WMoSi4C6 (space group P3m1), B at the Si position (B_{Si}) (site 1 of 4), 1 of 16 replaced
functional: r2SCAN+SOC
remark: doubtful: it includes the strain energy of another functional's geometry
ΔE_sub: 1.66 eV

kesterite Cu2ZnGeS4 (space group I-4), Na substituting for Ge, 1 in 4
functional: HSE06
remark: doubtful: it includes the strain energy of another functional's geometry
ΔE_sub: 2.69 eV

orthorhombic MnAl6, Pt at the Mn position (Pt_{Mn}), 1 of 6 replaced
functional: r²SCAN
ΔE_sub: -1.65 eV

RbMgBi (space group P4/nmm), Sb at the Bi position (Sb_{Bi}), 1 of 8 replaced
functional: HSE06
remark: doubtful: it includes the strain energy of another functional's geometry
ΔE_sub: -0.29 eV